Calculated properties

formula & symmetry & case & functional & calculated bandgap [eV] & experimental value \\
\hline
rhombohedral Sb(0001) surface & - & 3.7-Å-thick slab & GGA-PBEsol & 0.88 & bulk Sb (amorphous): band gap = 0.1 eV \\
Sn$_{3}$Se$_{4}$S$_{2}$ & P$\bar{1}$ & - & HSE & 1.25 & - \\
Si$_{2}$CO$_{2}$ & I$\bar{4}$m2 & 2D form, 1L & HSE06@PBE & 3.95 & - \\
6H-ZnS & P63mc & (10-10) surface, 10.8 Å film & r²SCAN & 1.59 & bulk ZnS (6H, P63mc): band gap = 3.84 eV \\